Formula	System	Functional	Remark	Result
bare m-HfO2(-111) surface	C atom (bonded to 2 O and C, and to O of the surface) of intact adsorbed CF3COOH, coverage = 0.76/nm2	r²SCAN on r²SCAN+rVV10 geometries	at best metastable, as a reacted form is lower; a bond of the surface opens	Q_Bader of C (ground state) 1.74 e; Bader charge on core-ionised C, counting the hole's positive charge 0.55 e; core-hole-induced increase in the adsorbate's Bader electron count (overestimates CT) 0.72
bare (0001)-oriented β-Si3N4 surface	C atom (bonded to 2 F and 2 C; C-F 1.31 to 1.42 Å, C-C 1.57 Å) of intact adsorbed octafluorocyclobutane, coverage = 0.67/nm2	r²SCAN on r²SCAN+rVV10 geometries	the surface is metastable, as it has a lower form; at best metastable, as a reacted form is lower; less sure, as electrons probably drifted into a level that the hole pulls down	Bader charge on core-ionised C, counting the hole's positive charge 0.30 e; core-hole-induced increase in the adsorbate's Bader electron count (overestimates CT) 0.39
uncovered (0001) face of ruthenium	C atom (in C2H6N; bonded to 3 H and N; one of 2 alike) of the adsorbed product of the step SiMe3(NMe2) → SiMe3* + NMe2*, coverage = 0.99/nm2	r²SCAN on r²SCAN+rVV10 geometries	the product may have lower forms	Q_Bader of C (ground state) 0.37 e
hydroxylated (0001) surface of α-Al2O3 with a bridging OH density of 15.3 nm⁻²	C atom (in C2H5Al; bonded to 2 H and Al) of the adsorbed product of the step O-AlMe2* + O → O-AlMe(CH2)* + OH (earlier: AlMe3 monomer binds at O-H and loses Me as CH4), coverage = 0.73/nm2	r²SCAN on r²SCAN+rVV10 geometries	the product may have lower forms	Q_Bader of C (ground state) -0.71 e; site-resolved C spin moment in the electronic ground state 0.43 Bohr magnetons
(101) surface of α-cristobalite SiO2 with a single-silanol density of 4.9 nm⁻²	C atom (in a molecule with no bond to the surface; bonded to 3 H and O; one of 2 alike) of intact adsorbed SiMe2(OMe)2, coverage = 0.61/nm2	r²SCAN on r²SCAN+rVV10 geometries	-	Q_Bader of C (ground state) 0.43 e; Bader charge on core-ionised C, counting the hole's positive charge -0.59 e; core-hole-induced increase in the adsorbate's Bader electron count (overestimates CT) 0.06; difference between the highest and lowest initial-state C 1s shifts of like atoms 0.12 eV
bare Mo(110)	C atom (bonded to H, 2 C and Mo; one of 4 alike) of intact adsorbed Mo(C6H6)2, coverage 0.89 per nm²	r²SCAN on r²SCAN+rVV10 geometries	partly dissociated, with a bond stretched by over 18%	Q_Bader of C (ground state) -0.24 e; Bader charge on core-ionised C, counting the hole's positive charge -1.19 e; core-hole-induced increase in the adsorbate's Bader electron count (overestimates CT) 0.85; difference between the highest and lowest initial-state C 1s shifts of like atoms 0.45 eV
bare monoclinic ZrO2(-111)	C atom (bonded to 2 C and 2 Co) of intact adsorbed dicobalt hexacarbonyl tert-butylacetylene, coverage 0.75 per nm²	r²SCAN on r²SCAN+rVV10 geometries	at best metastable, as a reacted form is lower; less sure, as electrons probably drifted into a level that the hole pulls down	Bader charge on core-ionised C, counting the hole's positive charge -1.19 e; core-hole-induced increase in the adsorbate's Bader electron count (overestimates CT) 0.15